amorphous SiO2 with 4.1 OH per nm², band of the O-H stretch of hydrogen-bonded OH bonded to Si (one mode per cell) at the reacting site after the step O-H* + SiMe3Cl → O-SiMe2Cl* + CH4, 1.5 nm² cell
functional: DFT (PBEsol)
remark: such values missed their lab check in r2SCAN+rVV10; one small patch, and a learned potential made the glass; the product may have lower forms
harmonic wavenumber: 3356 cm-1

substitutional Bi on the Mo site in freestanding 2H-MoTe$_{2}$ monolayer
functional: r2SCAN+rVV10
remark: such values missed their lab check
transition level above valence band (-1/-2): 1.40 eV
transition level below conduction band (-1/-2): -0.23 eV
transition level relative to the vacuum level (-1/-2): -3.67 eV

amorphous Al2SiO5, reaction Al-O + HBr → Al-Br + H-O of one molecule with one Al-O bond, at one 2.09 Å bond picked for a low transition state, with the attacked Al bonded to 5 O, and the leaving O to 1 Si and 2 Al at angles of 92° and 132° to the bond, before the molecule comes
functional: r2SCAN+rVV10
remark: a learned potential made the glass
Bader charge of the attacked Al: 2.51 e
Bader charge of the leaving O: -1.66 e

scission of surface-bound CH$_{3}$N(CH$_{3}$)CH$_{2}$CH$_{2}$NCH$_{2}$ into surface-bound CH$_{3}$N(CH$_{3}$)CH$_{2}$CH$_{2}$N and CH$_{2}$ on the Co/Si termination of CoSi$_{2}$(110)
functional: harmonic transition-state theory on r2SCAN+rVV10//rev-vdW-DF2
remark: the same calculation in rev-vdW-DF2 missed its lab check on barriers
log10 of the forward rate constant in s⁻¹ (200 °C): 5.6
log10 of the forward rate constant in s⁻¹ (300 °C): 6.9
log10 of the forward rate constant in s⁻¹ (400 °C): 7.8
log10 of the backward rate constant in s⁻¹ (300 °C, per site at unit coverages): -2.2
log10 of the reaction probability per collision from the gas (300 °C): 0.0

Mn at the (11$\bar{2}$4)[1$\bar{1}$00] symmetric tilt grain boundary in hcp Ru, substitutional at Ru site, 1.55 solute atoms/nm²
functional: LDA + Landauer transport
remark: the same calculation in r2SCAN missed its lab check on pure metals' clean boundaries; what a magnetic solute adds depends strongly on the functional; may not be converged
specific resistance of one spin channel alone (spin up): 1.38 fΩ m²
specific resistance of one spin channel alone (spin down): 1.43 fΩ m²

In$_{2}$O$_{3}$ (cubic, Ia-3) with 4.17% Br occupancy of the O sublattice (1.9×10²¹ cm⁻³), neutral dopants in a periodic supercell, undoped r2SCAN lattice parameters, without SOC
functional: DFT (r2SCAN)
remark: not checked against measurements
band velocity relative to the undoped band's (corrected for the array's band folding, at the Fermi surface): 0.99
spectral weight kept by the unfolded band (at the Fermi surface): 93 %
share of the band on Br (at the Fermi surface): 2.1 %
share of the band on the replaced atom before doping (at the Fermi surface): 1.9 %

amorphous gallium zinc oxide with an atomic Ga:Zn ratio of 2:1, O atom (neighbours Ga at 1.81 Å (which has 4 O), Zn at 1.93 Å (4 O), Ga at 1.93 Å (5 O); 3.43 Å from the defect) at an O vacancy (charge +2; the missing O was bonded to 2 Ga and 1 Zn; nearest metals Ga at 1.9 Å, Ga at 2.0 Å, Zn at 2.0 Å, Zn at 3.2 Å and Ga at 3.3 Å)
functional: LAK ΔSCF on r2SCAN geometries
remark: not checked against measurements; a learned potential made the glass; includes a lasting rearrangement of the glass; without the cell's charged background, about 0.2 eV higher per unit of positive charge
core-level O 1s binding-energy shift (relative to its element's mean in the defect-free film): -0.46 eV

gas-phase dissociative electron attachment e⁻ + Zr(OMe)4(OMe2) → Zr(OMe)3(OMe2) + OCH3⁻
functional: PBE0-D3(BJ)//ωB97X-D3(BJ)
remark: not checked against measurements
thermochemical threshold energy at 0 K: 3.24 eV

zinc blende SiGe in #216, Ag dopant on a Si site, an ordered alloy, charge -2, spin 1/2, about C1 symmetry, nucleus: Ge with 3 Si at 2.36 to 2.40 Å and 1 Ag at 2.46 Å, 3.93 Å from the atom with the most spin
functional: PBEsol on HSE06 geometries
remark: the isotropic part lacks core polarization
isotropic ⁷³Ge hyperfine coupling a: -23.7 MHz
axial ⁷³Ge hyperfine coupling b (A∥ = a + 2b): -4.17 MHz

Cl on O's site in amorphous InGaZnO4 (cooled at 270 K/ps), at an O site originally bonded to Zn at 1.87 Å, Zn at 1.98 Å, In at 2.08 Å, In at 2.22 Å
functional: HISS
remark: a learned potential made the glass; not checked against measurements; one site in one model; one of its charges may have a lower form; includes a lasting rearrangement of the glass
transition level below conduction band (+1/-1): -0.39 eV

β-Si3N4(0001) with 6.0 OH and 6.0 NH per nm², etch step (*N)2(*NH)Si(OH) + H2O(g) → (*N)(*NH)Si(OH)2 + *NH (H2O breaking the Si-N back bond (to *N), with a neighbouring group of the surface as the proton's relay), 1.50 nm² cell
functional: RPBE//r2SCAN+rVV10
remark: not checked against measurements; the surface is metastable, as it has a lower form
adsorption energy before reaction (negative if bound): -0.23 eV
reaction energy (from the separated reactants to the product): 1.52 eV
reaction energy (from the separated reactants to the product, at the best site found): 0.43 eV

MoC in #187, diffusion of interstitial F, via kick-out of C by F, along the slowest diffusion direction, in the (001) plane
functional: r2SCAN + harmonic transition-state theory
remark: not checked against measurements; most of the impurity would be trapped at vacancies, so a measured diffusivity would be lower
log10 of the diffusivity in m²/s (100 °C): -42.1
log10 of the diffusivity in m²/s (400 °C): -26.3
log10 of the diffusivity in m²/s (800 °C): -19.0
activation energy of diffusion (Arrhenius slope at 400 °C): 2.61 eV
log10 of the diffusion prefactor D0 in m²/s (400 °C): -6.7

anatase TiO$_{2}$(001) with a terminal hydroxyl coverage of 4.7 OH/nm², reaction OH* + tBuOH → OtBu* + H2O (surface group's replacement), A = 1.28 nm² per surface cell
functional: HSE06-D3(BJ)//r2SCAN+rVV10
remark: not checked against measurements
activation barrier (from the adsorbed state): 0.47 eV
transition-state energy (relative to the separated reactants): -0.45 eV
reverse barrier (from the adsorbed products): 0.19 eV
overall barrier (largest rise from any state to a later one, desorption included): 0.51 eV

the reaction SiH4* + F* → SiH3* + HF* on Si-terminated IrSi(011) (axes b < a < c) precovered with 5.1 F per nm², 1.57 nm² cell
functional: harmonic transition-state theory on r2SCAN+rVV10//rev-vdW-DF2
remark: the same calculation in rev-vdW-DF2 missed its lab check on clean surfaces' barriers; an adsorbed state may be short-lived; it may split as it lands; the surface itself rearranges; the layer rearranges into a higher form than its reference, and a lower one may exist; the barrier may be too high, as the path starts above the reactants' lowest state; DFT didn't follow the whole path
log10 of the forward rate constant in s⁻¹ (200 °C, per site at unit coverages): 4.3
log10 of the forward rate constant in s⁻¹ (300 °C, per site at unit coverages): 5.6
log10 of the forward rate constant in s⁻¹ (400 °C, per site at unit coverages): 6.6

amorphous indium gallium oxide with an atomic In:Ga ratio of 1:2, In atom (bonded to 5 O; 3.67 Å from the defect) at an O vacancy (charge +2; the missing O was bonded to 1 In and 2 Ga; nearest metals Ga at 2.1 Å, Ga at 2.2 Å, In at 2.9 Å, In at 3.3 Å and Ga at 3.4 Å)
functional: HSE06 on r2SCAN geometries
remark: such values missed their lab check, which had only other elements; a learned potential made the glass
quadrupole coupling C_Q of ¹¹⁵In: 328 MHz

a-Al$_{2}$O$_{3}$ on a-InGaZnO$_{4}$, Al atom (bonded to 4 O at 1.67 to 1.89 Å; 2.7 Å from the defect's centre; 4.1 Å into the amorphous Al2O3 from the interface) at an O vacancy with added N (charge +5; 1.8 Å into the amorphous Al2O3 from the interface) in a stack
functional: HSE06 ΔSCF
remark: atoms' shifts narrowly missed their lab check; one small model of the interface; includes a wider rearrangement of the stack; an unsure alignment; atoms move off their sites; the frozen core made Al's shifts 12% off in test molecules
core-level Al 2p binding-energy shift (relative to the mean line inside the amorphous Al2O3 without the defect): 1.32 eV